When W7Ni (space group I4/mmm) is calculated with MACE-MPA-0 (machine-learned potential), the Hill-averaged shear modulus GH is 93.26 GPa, the aggregate Young's modulus Y (VRH) is 253.0 GPa, the C11 is 436.2 GPa, the C12 is 210.1 GPa, the C13 is 240.5 GPa and the C33 is 390.3 GPa. When AgMnSe2 (space group #160) is calculated with SevenNet-l3i5 (machine-learned potential), the Hill-averaged shear modulus GH is 11.57 GPa, the aggregate Young's modulus Y (VRH) is 32.65 GPa, the C11 is 74.04 GPa, the C12 is 45.38 GPa, the C13 is 52.97 GPa and the C33 is 119.6 GPa. When ordered Sn0.5Si6.5Pb (space group #111) (in the SnGe2Si13 lattice) is calculated with MACE-MPA-0 (machine-learned potential), the Hill-averaged shear modulus GH is 26.19 GPa, the aggregate Young's modulus Y (VRH) is 72.68 GPa, the C11 is 131.9 GPa, the C12 is 92.86 GPa, the C13 is 96.72 GPa and the C33 is 132.9 GPa. When CGe14Si (space group P3m1) is calculated with PET-OMat-S (machine-learned potential), the Hill-averaged shear modulus GH is 42.91 GPa, the aggregate Young's modulus Y (VRH) is 104.5 GPa, the C11 is 119.4 GPa, the C12 is 38.94 GPa, the C13 is 22.62 GPa and the C33 is 148.8 GPa. When cubic potassium hexachlorostannate is calculated with PET-OMat-S (machine-learned potential), the Hill-averaged shear modulus GH is 5.88 GPa, the aggregate Young's modulus Y (VRH) is 14.99 GPa, the C11 is 16.95 GPa, the C12 is 8.17 GPa, the C44 is 7.15 GPa and the VRH Poisson's ratio is 0.275. We ran PET-OMat-S (machine-learned potential) on AlAs4Ga6N3 (space group #160) and found that its Hill-averaged shear modulus GH is 39.30 GPa, its aggregate Young's modulus Y (VRH) is 101.1 GPa, its C11 is 122.9 GPa, its C12 is 53.08 GPa, its C13 is 45.93 GPa and its C33 is 181.9 GPa. We ran DFT (PBEsol) on CdCl6In2Sr (space group #146) (in the CaIn2CdCl6 lattice) and found that its Hill-averaged shear modulus GH is 3.40 GPa, its aggregate Young's modulus Y (VRH) is 9.80 GPa, its C11 is 50.54 GPa, its C12 is 46.75 GPa and its C13 is 28.56 GPa. We ran PET-OMat-S (machine-learned potential) on HfSTe (space group #216) and found that its Hill-averaged shear modulus GH is 17.88 GPa, its aggregate Young's modulus Y (VRH) is 46.03 GPa, its C11 is 54.15 GPa, its C12 is 27.04 GPa, its C44 is 21.52 GPa and its VRH Poisson's ratio is 0.287. When ordered K0.2Na0.8Cl (space group #71) is calculated with DFT (PBEsol), the Hill-averaged shear modulus GH is 13.42 GPa, the aggregate Young's modulus Y (VRH) is 33.84 GPa, the VRH Poisson's ratio is 0.261, the polycrystalline longitudinal sound velocity is 4.388 km s⁻¹ and the speed of sound (shear waves, polycrystal) is 2.496 km s⁻¹. When BiKSr (space group #129) is calculated with DFT (PBEsol), the Hill-averaged shear modulus GH is 5.99 GPa, the aggregate Young's modulus Y (VRH) is 15.85 GPa, the C11 is 27.46 GPa, the C12 is 2.77 GPa and the C13 is 12.12 GPa. When BiO2TeY (space group #11) is calculated with MACE-MPA-0 (machine-learned potential), the Hill-averaged shear modulus GH is 20.73 GPa, the aggregate Young's modulus Y (VRH) is 55.57 GPa, the VRH Poisson's ratio is 0.340, the polycrystalline longitudinal sound velocity is 3.494 km s⁻¹, the speed of sound (shear waves, polycrystal) is 1.720 km s⁻¹ and the elastic Debye temperature θD is 206.2 K. When URh2Ga2 (space group Fmmm) is calculated with MACE-MPA-0 (machine-learned potential), the Hill-averaged shear modulus GH is 24.30 GPa, the aggregate Young's modulus Y (VRH) is 68.38 GPa, the maximum zone-centre vibrational frequency of the computational cell is 264.8 cm⁻¹, the VRH Poisson's ratio is 0.407, the polycrystalline longitudinal sound velocity is 3.793 km s⁻¹ and the speed of sound (shear waves, polycrystal) is 1.504 km s⁻¹.